DFT results

Task: estimate the rev-vdW-DF2 result for the (11-20) surface plane of AuInSeTe in R3m (film 4.5 angstroms in thickness).
Answer: ionization energy 5.69 eV